Relaxed structures from a DFT study of C on N's site next to C on N's site in AlN (P63mc)

They can include metastable forms and reference structures, such as a clean host or a free molecule. Learned potentials proposed many of the starting structures, and made any amorphous part.

A periodic cell (Al150C2N148, charge +2), relaxed in r2SCAN:
300
Lattice="15.5355 0 0 -7.7677 13.4541 0 0 0 14.9367" pbc="T T T"
Al -0.002 1.8 0.006
Al 3.11 1.797 0.005
Al 6.215 1.794 0.003
Al 9.319 1.793 0.002
Al 12.423 1.796 0.004
Al -1.556 4.485 0.002
Al 1.55 4.484 0.003
Al 4.659 4.482 0.005
Al 7.765 4.479 0.006
Al 10.873 4.481 0.004
Al -3.104 7.172 0.006
Al -0.003 7.174 0.003
Al 3.1 7.173 0.007
Al -1.55 9.868 0.005
Al 1.549 9.867 0.005
Al 7.767 9.867 0.011
Al -3.1 12.562 0.007
Al 0 12.559 0.003
Al 3.1 12.559 0.006
N -0.003 1.794 1.904
N 3.109 1.796 1.903
N 6.214 1.795 1.901
N 9.319 1.794 1.901
N 12.423 1.795 1.902
N -1.556 4.484 1.901
N 1.55 4.484 1.901
N 4.659 4.484 1.903
N 7.765 4.485 1.905
N 10.872 4.481 1.902
N -3.109 7.174 1.904
N -0.003 7.174 1.901
N 3.105 7.175 1.906
N 6.208 7.164 1.889
N 9.32 7.161 1.884
N -4.648 9.871 1.884
N -1.552 9.868 1.903
N 1.551 9.867 1.903
N 4.647 9.869 1.889
N 7.765 9.866 1.937
N -6.205 12.567 1.884
N -3.105 12.56 1.905
N 0 12.558 1.901
N 3.105 12.557 1.905
N 6.2 12.565 1.884
Al 6.177 8.949 2.441
Al 9.358 8.947 2.433
Al 7.766 11.705 2.433
Al 1.556 0.906 2.485
Al 4.662 0.899 2.49
Al 7.766 0.897 2.489
Al 10.87 0.898 2.49
Al 13.975 0.905 2.485
Al -0.004 3.59 2.49
Al 3.103 3.588 2.487
Al 6.212 3.585 2.49
Al 9.319 3.585 2.49
Al 12.427 3.588 2.488
Al -1.555 6.276 2.49
Al 1.547 6.276 2.489
Al 4.653 6.271 2.49
Al 7.765 6.274 2.486
Al 10.878 6.27 2.485
Al -3.099 8.968 2.485
Al -0.002 8.967 2.487
Al 3.096 8.968 2.49
Al -4.657 11.664 2.479
Al -1.552 11.662 2.49
Al 1.549 11.662 2.49
Al 4.655 11.661 2.486
N 9.355 8.949 4.33
N 6.184 8.953 4.344
N 7.766 11.701 4.33
N 1.553 0.9 4.389
N 4.66 0.896 4.39
N 7.766 0.897 4.389
N 10.872 0.894 4.391
N 13.977 0.899 4.389
N -0.004 3.587 4.39
N 3.102 3.588 4.387
N 6.213 3.588 4.391
N 9.316 3.588 4.391
N 12.426 3.587 4.387
N -1.557 6.277 4.39
N 1.548 6.276 4.391
N 4.656 6.277 4.397
N 7.762 6.287 4.399
N 10.873 6.275 4.389
N -3.106 8.969 4.389
N -0.003 8.967 4.387
N 3.103 8.968 4.397
N -4.667 11.658 4.39
N -1.555 11.661 4.39
N 1.552 11.661 4.391
N 4.664 11.652 4.4
Al 7.775 9.872 4.61
Al -0.003 1.797 4.972
Al 3.11 1.796 4.97
Al 6.214 1.792 4.976
Al 9.317 1.792 4.976
Al 12.421 1.797 4.971
Al -1.557 4.483 4.975
Al 1.549 4.482 4.974
Al 4.656 4.475 4.969
Al 7.765 4.481 4.976
Al 10.873 4.478 4.971
Al -3.107 7.173 4.972
Al -0.006 7.174 4.974
Al 3.096 7.17 4.972
Al 6.203 7.174 4.97
Al 9.327 7.17 4.961
Al -4.653 9.865 4.959
Al -1.551 9.869 4.97
Al 1.542 9.869 4.969
Al 4.653 9.859 4.97
Al -6.212 12.566 4.959
Al -3.106 12.559 4.975
Al -0.002 12.56 4.976
Al 3.102 12.558 4.976
Al 6.211 12.566 4.961
C 7.757 9.861 6.572
N -0.004 1.79 6.88
N 3.114 1.796 6.871
N 6.215 1.792 6.877
N 9.317 1.792 6.878
N 12.415 1.799 6.872
N -1.559 4.482 6.877
N 1.549 4.48 6.877
N 4.653 4.461 6.871
N 7.763 4.488 6.882
N 10.872 4.472 6.872
N 6.181 7.146 6.901
N -3.113 7.176 6.88
N -0.008 7.175 6.877
N 3.095 7.17 6.882
N 9.329 7.156 6.88
N -4.646 9.866 6.878
N -1.549 9.873 6.871
N 1.528 9.873 6.871
N 4.618 9.854 6.901
N -6.208 12.571 6.878
N -3.111 12.556 6.88
N -0.002 12.561 6.877
N 3.107 12.553 6.882
N 6.201 12.575 6.88
Al 1.571 0.934 7.466
Al 4.665 0.899 7.466
Al 7.766 0.897 7.467
Al 10.867 0.899 7.465
Al 13.957 0.936 7.467
Al -0.006 3.591 7.467
Al 3.098 3.581 7.464
Al 6.212 3.578 7.465
Al 9.318 3.581 7.465
Al 12.425 3.587 7.466
Al 4.616 6.222 7.46
Al 10.895 6.239 7.467
Al -1.555 6.273 7.467
Al 1.534 6.269 7.466
Al 7.765 6.266 7.471
Al -3.067 8.967 7.466
Al -0.012 8.967 7.464
Al 3.034 8.96 7.46
Al -4.65 11.667 7.479
Al -1.551 11.665 7.466
Al 1.543 11.664 7.465
Al 4.648 11.666 7.471
Al 9.552 8.833 7.584
Al 7.764 11.929 7.584
Al 5.897 8.787 7.671
C 7.642 9.795 7.81
N 1.562 0.917 9.366
N 4.662 0.902 9.367
N 7.768 0.898 9.367
N 10.876 0.894 9.366
N 13.973 0.905 9.368
N -0.006 3.587 9.366
N 3.101 3.589 9.364
N 6.211 3.592 9.366
N 9.318 3.591 9.366
N 12.425 3.587 9.365
N -1.558 6.275 9.366
N 1.541 6.272 9.365
N 4.635 6.262 9.363
N 7.761 6.303 9.374
N 10.876 6.268 9.368
N 9.426 8.93 9.448
N -3.086 8.969 9.366
N -0.002 8.965 9.364
N 3.079 8.957 9.363
N 4.678 11.644 9.374
N -4.658 11.663 9.381
N -1.55 11.661 9.367
N 1.555 11.657 9.366
N 7.785 11.772 9.447
Al 7.902 9.945 9.892
Al -0.002 1.802 9.962
Al 3.116 1.805 9.964
Al 6.217 1.794 9.959
Al 9.318 1.793 9.959
Al 12.42 1.803 9.963
Al -1.557 4.483 9.959
Al 1.545 4.481 9.96
Al 4.65 4.461 9.966
Al 7.766 4.472 9.961
Al 10.877 4.474 9.963
Al 6.179 7.089 9.996
Al 9.341 7.136 10.011
Al -3.102 7.171 9.962
Al -0.009 7.172 9.96
Al 3.079 7.16 9.965
Al -4.586 9.885 10.012
Al -1.54 9.87 9.964
Al 1.527 9.871 9.966
Al 4.567 9.88 9.996
Al -6.162 12.614 10.012
Al -3.091 12.568 9.963
Al 0 12.562 9.959
Al 3.094 12.563 9.961
Al 6.189 12.596 10.011
N 7.76 9.863 11.786
N -0.001 1.793 11.858
N 3.109 1.797 11.86
N 6.215 1.797 11.857
N 9.321 1.795 11.856
N 12.425 1.794 11.859
N -1.557 4.484 11.858
N 1.551 4.483 11.858
N 4.659 4.486 11.859
N 7.764 4.487 11.854
N 10.873 4.483 11.859
N -3.109 7.176 11.858
N -0.003 7.176 11.858
N 3.1 7.173 11.856
N 6.206 7.179 11.857
N 9.32 7.166 11.885
N -4.648 9.875 11.889
N -1.551 9.868 11.86
N 1.553 9.866 11.859
N 4.659 9.858 11.857
N -6.202 12.565 11.889
N -3.101 12.562 11.859
N 0.002 12.558 11.857
N 3.106 12.554 11.854
N 6.204 12.563 11.885
Al 7.767 0.898 12.45
Al 6.218 8.973 12.443
Al 9.327 8.967 12.444
Al 7.767 11.668 12.444
Al 1.555 0.914 12.464
Al 4.664 0.901 12.453
Al 10.872 0.899 12.451
Al 13.979 0.912 12.462
Al -0.004 3.59 12.451
Al 3.103 3.589 12.455
Al 6.212 3.585 12.453
Al 9.321 3.586 12.451
Al 12.427 3.588 12.453
Al -1.555 6.276 12.451
Al 1.543 6.274 12.453
Al 4.641 6.271 12.46
Al 7.769 6.267 12.461
Al 10.886 6.27 12.462
Al -3.093 8.964 12.464
Al -0.002 8.967 12.455
Al 3.09 8.957 12.46
Al -4.643 11.671 12.471
Al -1.549 11.663 12.453
Al 1.549 11.661 12.453
Al 4.65 11.668 12.461
N 4.661 0.899 14.35
N 7.767 0.897 14.348
N 10.873 0.895 14.348
N -0.002 3.589 14.348
N 6.212 3.589 14.349
N 9.318 3.589 14.348
N 12.426 3.587 14.349
N -1.555 6.278 14.348
N 1.551 6.278 14.349
N 4.655 6.279 14.348
N 7.761 6.275 14.347
N 3.104 8.966 14.348
N 6.218 8.973 14.342
N 9.313 8.974 14.347
N -1.552 11.661 14.35
N 1.553 11.659 14.349
N 4.653 11.657 14.347
N 7.767 11.653 14.347
N 1.552 0.905 14.353
N 13.98 0.902 14.352
N 3.106 3.59 14.35
N 10.878 6.276 14.352
N -3.102 8.965 14.353
N 0 8.968 14.35
N -4.653 11.665 14.356
Al 6.209 7.168 14.931
Al 9.321 7.166 14.924
Al -4.651 9.871 14.925
Al 4.651 9.868 14.931
Al -6.206 12.565 14.925
Al 6.205 12.563 14.924

A periodic cell (Al150C2N148), relaxed in r2SCAN:
300
Lattice="15.5355 0 0 -7.7677 13.4541 0 0 0 14.9367" pbc="T T T"
Al 0 1.798 0.008
Al 3.109 1.797 0.006
Al 6.214 1.795 0.001
Al 9.321 1.795 -0.001
Al 12.428 1.796 0.004
Al -1.552 4.486 0.003
Al 10.875 4.485 0.004
Al -3.105 7.175 0.008
Al 9.323 7.178 0.001
Al -4.66 9.866 0.015
Al -1.551 9.868 0.006
Al -6.215 12.559 0.015
Al -3.106 12.559 0.012
Al 0 12.559 0.001
Al 6.217 12.559 0.001
N -0.005 1.792 1.907
N 3.101 1.787 1.905
N 6.209 1.79 1.9
N 9.317 1.792 1.898
N 12.425 1.792 1.903
N -1.557 4.484 1.902
N 1.548 4.482 1.896
N 4.654 4.476 1.886
N 7.764 4.481 1.894
N 10.871 4.484 1.903
N -3.112 7.174 1.907
N -0.006 7.174 1.896
N 3.097 7.171 1.876
N 6.206 7.169 1.893
N 9.316 7.178 1.906
N -4.675 9.861 1.92
N -1.563 9.866 1.905
N 1.542 9.867 1.886
N 4.65 9.864 1.893
N 7.753 9.859 1.907
N -6.227 12.549 1.92
N -3.115 12.553 1.912
N -0.007 12.556 1.9
N 3.101 12.557 1.893
N 6.212 12.553 1.906
Al 1.546 0.891 2.499
Al 4.655 0.893 2.495
Al 7.763 0.895 2.489
Al 10.87 0.897 2.487
Al 13.977 0.895 2.494
Al -0.005 3.586 2.492
Al 3.1 3.582 2.484
Al 6.209 3.584 2.482
Al 9.318 3.585 2.487
Al 12.425 3.587 2.491
Al -1.559 6.277 2.492
Al 1.545 6.275 2.48
Al 4.644 6.268 2.465
Al 7.766 6.272 2.48
Al 10.87 6.277 2.494
Al -3.117 8.967 2.499
Al -0.01 8.967 2.484
Al 3.088 8.962 2.465
Al 6.196 8.96 2.479
Al 9.304 8.968 2.506
Al 7.757 11.648 2.506
Al -4.669 11.656 2.507
Al -1.56 11.659 2.495
Al 1.547 11.659 2.482
Al 4.653 11.663 2.48
N 1.539 0.881 4.399
N 4.651 0.89 4.394
N 7.761 0.894 4.388
N 10.868 0.897 4.386
N 13.976 0.891 4.393
N -0.009 3.582 4.391
N 3.092 3.573 4.383
N 6.205 3.58 4.382
N 9.317 3.583 4.386
N 12.424 3.586 4.389
N -1.564 6.276 4.391
N 1.537 6.27 4.38
N 4.627 6.253 4.357
N 7.766 6.266 4.378
N 10.866 6.277 4.393
N 6.163 8.941 4.388
N -3.128 8.966 4.399
N -0.021 8.965 4.383
N 3.067 8.955 4.357
N 9.281 8.969 4.429
N 7.746 11.627 4.429
N -4.677 11.652 4.408
N -1.565 11.657 4.394
N 1.542 11.658 4.382
N 4.648 11.666 4.378
Al 6.187 7.122 4.929
Al 4.599 9.871 4.929
Al -0.008 1.789 4.986
Al 3.095 1.782 4.981
Al 6.206 1.787 4.978
Al 9.315 1.791 4.977
Al 12.422 1.793 4.98
Al -1.56 4.482 4.981
Al 1.544 4.478 4.976
Al 4.645 4.465 4.967
Al 7.762 4.472 4.974
Al 10.87 4.481 4.98
Al -3.116 7.172 4.986
Al -0.011 7.172 4.976
Al 3.088 7.166 4.96
Al 9.312 7.164 4.999
Al 7.696 9.826 5.002
Al -4.681 9.861 5.006
Al -1.57 9.863 4.981
Al 1.528 9.864 4.967
Al -6.23 12.544 5.006
Al -3.12 12.551 4.989
Al -0.011 12.555 4.978
Al 3.092 12.56 4.974
Al 6.199 12.557 4.999
N 6.169 7.075 6.809
N 4.55 9.879 6.809
N -0.005 1.797 6.887
N 3.101 1.787 6.88
N 6.208 1.786 6.877
N 9.315 1.791 6.876
N 12.419 1.801 6.879
N -1.556 4.484 6.881
N 1.549 4.481 6.877
N 4.644 4.452 6.866
N 7.765 4.469 6.87
N 10.875 4.475 6.879
N 9.336 7.144 6.892
N -3.107 7.171 6.887
N -0.006 7.174 6.877
N 3.093 7.168 6.864
N -4.659 9.857 6.901
N -1.563 9.866 6.88
N 1.516 9.87 6.866
N -6.223 12.564 6.901
N -3.119 12.551 6.888
N -0.011 12.558 6.877
N 3.091 12.564 6.87
N 6.193 12.588 6.892
C 7.697 9.826 7.133
Al 6.019 8.858 7.288
Al 1.551 0.904 7.481
Al 4.655 0.892 7.471
Al 7.763 0.895 7.467
Al 10.869 0.9 7.467
Al 13.969 0.916 7.479
Al -0.004 3.589 7.473
Al 3.097 3.575 7.468
Al 6.211 3.578 7.462
Al 9.32 3.582 7.467
Al 12.427 3.588 7.472
Al 4.629 6.233 7.45
Al -1.555 6.276 7.473
Al 1.543 6.274 7.464
Al 7.767 6.266 7.452
Al 10.884 6.259 7.479
Al -3.103 8.965 7.481
Al -0.017 8.968 7.468
Al 3.051 8.966 7.45
Al -4.674 11.654 7.491
Al -1.561 11.659 7.471
Al 1.543 11.663 7.462
Al 4.649 11.668 7.452
Al 9.364 8.917 7.556
Al 7.743 11.725 7.556
C 6.33 9.038 9.229
N 7.815 6.243 9.349
N 4.675 6.276 9.349
N 3.111 8.985 9.349
N 4.652 11.72 9.349
N 1.569 0.926 9.38
N 4.665 0.902 9.373
N 7.77 0.899 9.368
N 10.874 0.912 9.368
N 13.985 0.921 9.379
N 0.007 3.598 9.372
N 3.114 3.597 9.368
N 6.22 3.586 9.363
N 9.332 3.581 9.368
N 12.435 3.593 9.372
N -1.542 6.281 9.372
N 1.566 6.287 9.364
N 10.896 6.27 9.378
N -3.075 8.97 9.38
N 0.01 8.972 9.368
N 9.417 8.958 9.445
N -4.647 11.669 9.392
N -1.548 11.663 9.373
N 1.554 11.667 9.363
N 7.805 11.75 9.445
Al 6.278 7.149 9.887
Al 3.127 7.188 9.942
Al 4.668 9.936 9.887
Al 0.007 1.806 9.967
Al 3.119 1.809 9.966
Al 6.218 1.795 9.958
Al 9.323 1.796 9.959
Al 12.429 1.803 9.963
Al -1.548 4.489 9.962
Al 1.561 4.493 9.957
Al 4.67 4.487 9.953
Al 7.782 4.469 9.953
Al 10.882 4.482 9.963
Al -3.094 7.177 9.967
Al 0.01 7.179 9.957
Al 9.347 7.166 9.978
Al -4.606 9.877 9.996
Al -1.535 9.871 9.966
Al 1.559 9.875 9.953
Al 7.875 9.929 9.969
Al -6.179 12.601 9.996
Al -3.095 12.565 9.968
Al 0.002 12.561 9.958
Al 3.1 12.579 9.953
Al 6.218 12.586 9.978
N 3.118 7.183 11.842
N 6.232 7.193 11.81
N 4.684 9.874 11.81
N 0.007 1.801 11.868
N 3.117 1.805 11.866
N 6.219 1.798 11.858
N 9.324 1.796 11.86
N 12.431 1.8 11.864
N -1.549 4.488 11.862
N 1.56 4.491 11.857
N 4.67 4.493 11.852
N 7.773 4.487 11.855
N 10.88 4.485 11.864
N -3.098 7.18 11.868
N 0.008 7.18 11.857
N 9.334 7.173 11.875
N -4.631 9.879 11.891
N -1.54 9.871 11.866
N 1.564 9.872 11.852
N 7.806 9.89 11.877
N -6.189 12.578 11.891
N -3.095 12.565 11.869
N 0.005 12.561 11.858
N 3.111 12.562 11.855
N 6.217 12.571 11.875
Al 7.771 0.9 12.448
Al 10.878 0.901 12.449
Al 3.115 3.598 12.447
Al 6.22 3.591 12.443
Al 9.326 3.59 12.449
Al 1.563 6.285 12.438
Al 4.676 6.292 12.421
Al 7.776 6.284 12.438
Al 0.012 8.972 12.447
Al 3.126 8.977 12.421
Al 6.241 8.986 12.414
Al 1.559 11.665 12.443
Al 4.669 11.667 12.438
Al 1.563 0.913 12.465
Al 4.667 0.903 12.454
Al 13.986 0.908 12.457
Al 0.006 3.595 12.45
Al 12.433 3.591 12.452
Al -1.546 6.282 12.45
Al 10.885 6.278 12.457
Al -3.09 8.972 12.466
Al 9.344 8.975 12.454
Al -4.645 11.67 12.473
Al -1.546 11.664 12.454
Al 7.783 11.679 12.454
N 7.768 0.898 14.348
N 10.876 0.899 14.348
N 3.108 3.59 14.346
N 6.216 3.588 14.342
N 9.322 3.589 14.348
N 1.556 6.281 14.338
N 4.668 6.283 14.327
N 7.767 6.282 14.342
N 0.002 8.971 14.346
N 3.113 8.975 14.327
N 6.217 8.972 14.328
N 1.553 11.663 14.342
N 4.662 11.659 14.342
N 1.555 0.902 14.364
N 4.661 0.898 14.354
N 13.983 0.901 14.356
N 0.001 3.59 14.35
N 12.43 3.59 14.352
N -1.552 6.28 14.35
N 10.878 6.279 14.356
N -3.103 8.97 14.364
N 9.327 8.971 14.358
N -4.658 11.663 14.371
N -1.553 11.662 14.354
N 7.771 11.666 14.358
Al 1.554 4.487 14.933
Al 4.663 4.487 14.924
Al 7.767 4.485 14.931
Al 0.002 7.176 14.933
Al 3.11 7.178 14.914
Al 6.215 7.18 14.925
Al 1.555 9.868 14.924
Al 4.664 9.866 14.925
Al 7.769 9.868 14.933
Al 3.107 12.558 14.931

A periodic cell (Al150C2N148, charge -1, net moment 1 μB), relaxed in r2SCAN:
300
Lattice="15.5355 0 0 -7.7677 13.4541 0 0 0 14.9367" pbc="T T T"
Al 0 1.798 0.004
Al 3.108 1.81 0.013
Al 6.211 1.81 0.013
Al 9.318 1.798 0.004
Al 12.427 1.796 0.002
Al -1.554 4.486 0.002
Al 1.557 4.488 0.011
Al 4.659 4.526 0.008
Al 7.761 4.488 0.011
Al 10.872 4.486 0.002
Al -3.109 7.177 0.001
Al 0 7.177 -0.001
Al 9.319 7.177 -0.001
Al -4.662 9.87 0.001
Al -1.555 9.87 0.001
Al -6.214 12.565 0.002
Al -3.108 12.567 0.006
Al -0.003 12.565 0.002
Al 3.105 12.561 0
Al 6.214 12.561 0
N -0.008 1.791 1.904
N 3.087 1.774 1.907
N 6.232 1.774 1.907
N 9.327 1.791 1.904
N 12.427 1.794 1.902
N -1.564 4.486 1.901
N 1.517 4.482 1.906
N 7.802 4.482 1.906
N 10.883 4.486 1.901
N -3.108 7.178 1.899
N -0.008 7.18 1.895
N 3.069 7.229 1.858
N 6.249 7.23 1.858
N 9.327 7.18 1.895
N -4.66 9.87 1.9
N -1.557 9.87 1.9
N 1.542 9.882 1.893
N 4.659 9.876 1.894
N 7.777 9.882 1.893
N -6.217 12.555 1.9
N -3.108 12.56 1.905
N 0 12.555 1.9
N 3.106 12.559 1.9
N 6.212 12.559 1.901
C 4.659 4.488 1.968
Al 4.659 6.37 2.435
Al 1.546 0.89 2.495
Al 4.659 0.911 2.495
Al 7.773 0.89 2.495
Al 10.875 0.896 2.493
Al 13.979 0.896 2.493
Al -0.014 3.588 2.497
Al 3.076 3.577 2.531
Al 6.242 3.577 2.531
Al 9.333 3.588 2.497
Al 12.427 3.588 2.493
Al -1.555 6.28 2.489
Al 1.557 6.279 2.482
Al 7.761 6.279 2.482
Al 10.874 6.28 2.489
Al -3.108 8.971 2.489
Al -0.002 8.971 2.486
Al 3.095 8.988 2.486
Al 6.224 8.988 2.486
Al 9.321 8.971 2.486
Al -4.661 11.664 2.49
Al -1.555 11.664 2.49
Al 1.55 11.664 2.49
Al 4.659 11.662 2.491
Al 7.768 11.664 2.49
N 1.54 0.878 4.396
N 4.659 0.886 4.4
N 7.779 0.878 4.396
N 10.877 0.892 4.393
N 13.977 0.892 4.393
N 3.062 3.533 4.435
N 6.257 3.533 4.435
N -0.015 3.58 4.397
N 9.333 3.58 4.397
N 12.427 3.583 4.393
N -1.566 6.276 4.389
N 1.506 6.273 4.382
C 4.659 6.257 4.394
N 7.812 6.273 4.382
N 10.885 6.276 4.389
N -3.108 8.969 4.39
N -0.009 8.971 4.389
N 3.085 8.989 4.385
N 6.234 8.989 4.385
N 9.327 8.971 4.389
N -4.662 11.657 4.392
N -1.554 11.657 4.392
N 1.551 11.662 4.391
N 4.659 11.656 4.39
N 7.768 11.662 4.391
Al -0.003 1.789 4.982
Al 3.094 1.766 4.996
Al 6.225 1.766 4.996
Al 9.322 1.789 4.982
Al 12.427 1.791 4.981
Al 4.659 4.431 4.962
Al -1.558 4.483 4.981
Al 1.547 4.48 4.985
Al 7.772 4.48 4.985
Al 10.877 4.483 4.981
Al -3.108 7.175 4.98
Al -0.017 7.175 4.976
Al 3.066 7.169 4.955
Al 6.253 7.169 4.955
Al 9.336 7.175 4.976
Al 4.659 9.85 4.97
Al -4.66 9.866 4.979
Al -1.557 9.866 4.979
Al 1.545 9.87 4.979
Al 7.774 9.87 4.979
Al -6.218 12.55 4.984
Al 0.001 12.55 4.984
Al -3.108 12.552 4.981
Al 3.107 12.552 4.979
Al 6.212 12.552 4.979
N -0.003 1.789 6.884
N 3.101 1.771 6.896
N 6.217 1.771 6.896
N 9.322 1.789 6.884
N 12.427 1.791 6.882
N 4.659 4.445 6.896
N -1.558 4.483 6.883
N 1.544 4.482 6.888
N 7.774 4.482 6.888
N 10.877 4.483 6.883
N -3.108 7.175 6.881
N -0.01 7.176 6.879
N 3.088 7.179 6.878
N 6.231 7.179 6.878
N 9.329 7.176 6.879
N -4.66 9.864 6.881
N -1.557 9.864 6.881
N 1.547 9.867 6.88
N 4.659 9.863 6.874
N 7.771 9.867 6.88
N -6.217 12.55 6.885
N -3.108 12.548 6.884
N 0 12.55 6.885
N 3.106 12.554 6.88
N 6.213 12.554 6.88
Al 4.659 6.263 7.409
Al 1.548 0.889 7.476
Al 4.659 0.888 7.477
Al 7.77 0.889 7.476
Al 10.874 0.893 7.47
Al 13.98 0.893 7.47
Al -0.004 3.585 7.47
Al 3.103 3.575 7.463
Al 6.215 3.575 7.463
Al 9.322 3.585 7.47
Al 12.427 3.586 7.471
Al -1.557 6.277 7.47
Al 1.547 6.276 7.465
Al 7.772 6.276 7.465
Al 10.875 6.277 7.47
Al -3.108 8.968 7.47
Al -0.003 8.967 7.467
Al 3.104 8.965 7.459
Al 6.215 8.965 7.459
Al 9.321 8.967 7.467
Al -4.662 11.657 7.472
Al -1.555 11.657 7.472
Al 1.553 11.657 7.47
Al 4.659 11.654 7.463
Al 7.766 11.657 7.47
N 4.659 6.278 9.338
N 1.548 0.893 9.375
N 4.659 0.893 9.376
N 7.77 0.893 9.375
N 10.875 0.896 9.37
N 13.979 0.896 9.37
N -0.006 3.585 9.37
N 3.1 3.582 9.368
N 6.219 3.582 9.368
N 9.324 3.585 9.37
N 12.427 3.586 9.371
N -1.557 6.278 9.37
N 1.547 6.277 9.366
N 7.772 6.277 9.366
N 10.875 6.278 9.37
N -3.108 8.969 9.37
N -0.004 8.969 9.368
N 3.104 8.973 9.361
N 6.214 8.973 9.361
N 9.322 8.969 9.368
N -4.662 11.659 9.372
N -1.555 11.659 9.372
N 1.552 11.661 9.37
N 4.659 11.662 9.364
N 7.766 11.661 9.37
Al 4.659 4.486 9.935
Al 3.109 7.173 9.935
Al 6.21 7.173 9.935
Al 4.659 9.866 9.947
Al -0.003 1.793 9.961
Al 3.105 1.793 9.959
Al 6.214 1.793 9.959
Al 9.321 1.793 9.961
Al 12.427 1.793 9.96
Al -1.555 4.484 9.96
Al 1.551 4.483 9.952
Al 7.767 4.483 9.952
Al 10.874 4.484 9.96
Al -3.108 7.175 9.959
Al -0.002 7.175 9.956
Al 9.32 7.175 9.956
Al -4.662 9.866 9.96
Al -1.555 9.866 9.96
Al 1.552 9.866 9.953
Al 7.767 9.866 9.953
Al -6.216 12.556 9.962
Al -3.108 12.557 9.964
Al -0.001 12.556 9.962
Al 3.106 12.556 9.957
Al 6.212 12.556 9.957
N 4.659 4.491 11.839
N 3.102 7.181 11.838
N 6.217 7.181 11.838
N 4.659 9.872 11.845
N -0.002 1.796 11.86
N 3.106 1.796 11.857
N 6.212 1.796 11.857
N 9.32 1.796 11.86
N 12.427 1.795 11.859
N -1.555 4.486 11.859
N 1.55 4.486 11.851
N 7.768 4.486 11.851
N 10.874 4.486 11.859
N -3.108 7.177 11.859
N -0.004 7.178 11.855
N 9.323 7.178 11.855
N -4.661 9.869 11.859
N -1.556 9.869 11.859
N 1.548 9.871 11.851
N 7.77 9.871 11.851
N -6.214 12.56 11.86
N -3.108 12.56 11.863
N -0.003 12.56 11.86
N 3.106 12.56 11.856
N 6.213 12.56 11.856
Al 10.873 0.899 12.449
Al 13.981 0.899 12.449
Al 0.001 3.591 12.45
Al 3.109 3.594 12.442
Al 6.21 3.594 12.442
Al 9.317 3.591 12.45
Al 12.427 3.589 12.449
Al -1.554 6.28 12.448
Al 1.553 6.279 12.438
Al 4.659 6.288 12.425
Al 7.765 6.279 12.438
Al 10.873 6.28 12.448
Al -3.109 8.971 12.449
Al -0.001 8.971 12.445
Al 3.105 8.974 12.432
Al 6.213 8.974 12.432
Al 9.32 8.971 12.445
Al 1.551 11.663 12.446
Al 4.659 11.662 12.445
Al 7.767 11.663 12.446
Al 1.554 0.902 12.451
Al 4.659 0.903 12.453
Al 7.764 0.902 12.451
Al -4.661 11.663 12.451
Al -1.556 11.663 12.451
N 1.553 0.903 14.348
N 7.765 0.903 14.348
N 10.873 0.9 14.348
N 13.981 0.9 14.348
N -0.002 3.59 14.347
N 3.105 3.597 14.336
N 6.213 3.597 14.336
N 9.32 3.59 14.347
N 12.427 3.589 14.347
N -1.556 6.28 14.346
N 1.548 6.28 14.335
N 4.659 6.314 14.311
N 7.77 6.28 14.335
N 10.875 6.28 14.346
N -3.109 8.972 14.347
N -0.003 8.974 14.344
N 3.103 8.989 14.326
N 6.216 8.989 14.326
N 9.321 8.974 14.344
N -4.661 11.665 14.35
N -1.556 11.665 14.35
N 1.55 11.668 14.344
N 4.659 11.668 14.344
N 7.768 11.668 14.344
N 4.659 0.905 14.352
Al 3.099 7.193 14.914
Al 6.219 7.193 14.914
Al 1.551 9.874 14.932
Al 4.659 9.871 14.929
Al 7.768 9.874 14.932
